compound	case	functional	remark	basal-plane high-frequency permittivity ε$_{∞}$,11, 3 ∥ c	ε∞ (E ∥ c)
wurtzite ZnO doped with 25% Be on the cation sites	(0001) film, +2% epitaxial strain, one Zn$_{36}$Be$_{12}$O$_{48}$ SQS supercell	PBEsol	the same calculation in r2SCAN+rVV10 missed its lab check	4.35	4.41
Sc-doped wurtzite AlN with Sc on 16.7% of cation sites, confined to alternate (0001) planes	Al$_{40}$Sc$_{8}$N$_{48}$ periodic cell, no epitaxial constraint, relaxed lattice	LDA	the same calculation in r2SCAN+rVV10 missed its lab check	4.95	5.13
wurtzite-type Zn$_{0.67}$Mg$_{0.33}$O containing Ce at 2.08% of cation sites and charge-balancing cation vacancies at 2.08% of cation sites	relaxed lattice parameters and positions (zero stress), one Zn$_{30}$Mg$_{16}$CeO$_{48}$ SQS, no configurational averaging	HSE06	the same calculation in r2SCAN+rVV10 missed its lab check	3.37	3.44
wurtzite AlN doped with 33.3% Sc on the cation sites	(0001) film, -3% epitaxial strain, one Al$_{32}$Sc$_{16}$N$_{48}$ SQS supercell	PBEsol	the same calculation in r2SCAN+rVV10 missed its lab check	5.38	5.63
Li and P co-doped wurtzite GaN (8.33% and 8.33% of cation sites, respectively)	relaxed lattice parameters and positions (zero stress), one Ga$_{40}$Li$_{4}$P$_{4}$N$_{48}$ SQS, no configurational averaging	PBEsol	the same calculation in r2SCAN+rVV10 missed its lab check	5.92	6.17
wurtzite GaN with Zn on 25% of the cation sites and Ti on 25% of the cation sites	stress-free, one quasi-random Ga24Zn12Ti12N48 cell	HSE06	the same calculation in r2SCAN+rVV10 missed its lab check	5.87	6.02
Mg and Si co-doped wurtzite AlN (8.33% and 8.33% of cation sites, respectively)	(0001) film, -3% epitaxial strain, one Al$_{40}$Mg$_{4}$Si$_{4}$N$_{48}$ SQS supercell	LDA	the same calculation in r2SCAN+rVV10 missed its lab check	4.42	4.73
Mg and Hf co-doped wurtzite Al$_{0.67}$Sc$_{0.33}$N (4.17% and 4.17% of cation sites, respectively)	relaxed lattice parameters and positions (zero stress), one Al$_{28}$Sc$_{16}$Hf$_{2}$Mg$_{2}$N$_{48}$ SQS, no configurational averaging	LDA	the same calculation in r2SCAN+rVV10 missed its lab check	5.50	5.86
wurtzite AlN doped with 8.33% Y on the cation sites	(0001) film, -3% epitaxial strain, one Al$_{44}$Y$_{4}$N$_{48}$ SQS supercell	r²SCAN+rVV10	this method missed its lab check	4.42	4.65
wurtzite GaN with Gd on 33.3% of the cation sites	(0001) film at +2% biaxial strain, one quasi-random Ga32Gd16N48 cell	r²SCAN+rVV10	this method missed its lab check	6.36	6.32
Ca and Sn co-doped wurtzite GaN (25% and 25% of cation sites, respectively)	relaxed lattice parameters and positions (zero stress), one Ga$_{24}$Ca$_{12}$Sn$_{12}$N$_{48}$ SQS, no configurational averaging	HSE06	the same calculation in r2SCAN+rVV10 missed its lab check	5.58	5.69
wurtzite Al$_{0.67}$Sc$_{0.33}$N doped with 16.7% Y on the cation sites	(0001) film, 0% epitaxial strain, one Al$_{24}$Sc$_{16}$Y$_{8}$N$_{48}$ SQS supercell	r²SCAN	the same calculation in r2SCAN+rVV10 missed its lab check	5.38	5.57
wurtzite AlN doped with 4.17% Fe on the cation sites	relaxed lattice parameters and positions (zero stress), one Al$_{46}$Fe$_{2}$N$_{48}$ SQS, no configurational averaging	HSE06	the same calculation in r2SCAN+rVV10 missed its lab check	4.26	4.45
Ca and Hf co-doped wurtzite AlN (16.7% and 16.7% of cation sites, respectively)	(0001) film, +2% epitaxial strain, one Al$_{32}$Ca$_{8}$Hf$_{8}$N$_{48}$ SQS supercell	PBEsol	the same calculation in r2SCAN+rVV10 missed its lab check	5.45	5.71
wurtzite AlN doped with 8.33% B on the cation sites	(0001) film, -1% epitaxial strain, one Al$_{44}$B$_{4}$N$_{48}$ SQS supercell	r²SCAN	the same calculation in r2SCAN+rVV10 missed its lab check	4.22	4.44
wurtzite GaN with In on 25% of the cation sites	stress-free, one quasi-random Ga36In12N48 cell	LDA	the same calculation in r2SCAN+rVV10 missed its lab check	6.28	6.48
wurtzite-type Zn$_{0.67}$Mg$_{0.33}$O containing Hf at 4.17% of cation sites and charge-balancing cation vacancies at 4.17% of cation sites	relaxed lattice parameters and positions (zero stress), one Zn$_{28}$Mg$_{16}$Hf$_{2}$O$_{48}$ SQS, no configurational averaging	LDA	the same calculation in r2SCAN+rVV10 missed its lab check	3.89	4.02
vacancy-compensated Be-doped wurtzite AlN (Be on 18.8% of cation sites, vacancies on 6.25% of N sites)	relaxed lattice parameters and positions (zero stress), one Al$_{39}$Be$_{9}$N$_{45}$ SQS, no configurational averaging	HSE06	the same calculation in r2SCAN+rVV10 missed its lab check	4.06	4.23
wurtzite Al$_{0.67}$Sc$_{0.33}$N doped with 16.7% La on the cation sites	(0001) film, +2% epitaxial strain, one Al$_{24}$Sc$_{16}$La$_{8}$N$_{48}$ SQS supercell	r²SCAN+rVV10	this method missed its lab check	5.84	5.99
wurtzite Al0.83Sc0.17N with Gd on 2.08% of the cation sites	stress-free, one quasi-random Al39Sc8GdN48 cell	r²SCAN+rVV10	this method missed its lab check	4.69	4.87
wurtzite GaN with Mg on 33.3% of the cation sites and Ta on 16.7% of the cation sites	stress-free, one quasi-random Ga24Mg16Ta8N48 cell	LDA	the same calculation in r2SCAN+rVV10 missed its lab check	5.99	6.37
wurtzite ZnO doped with 25% Ca on the cation sites	(0001) film, -1% epitaxial strain, one Zn$_{36}$Ca$_{12}$O$_{48}$ SQS supercell	PBEsol	the same calculation in r2SCAN+rVV10 missed its lab check	4.37	4.44
wurtzite-type ZnO containing Ga at 8.33% of cation sites and charge-balancing cation vacancies at 4.17% of cation sites	relaxed lattice parameters and positions (zero stress), one Zn$_{42}$Ga$_{4}$O$_{48}$ SQS, no configurational averaging	r²SCAN+rVV10	this method missed its lab check	4.23	4.29
Mg and Ti co-doped wurtzite GaN (16.7% and 16.7% of cation sites, respectively)	relaxed lattice parameters and positions (zero stress), one Ga$_{32}$Mg$_{8}$Ti$_{8}$N$_{48}$ SQS, no configurational averaging	PBEsol	the same calculation in r2SCAN+rVV10 missed its lab check	6.33	6.61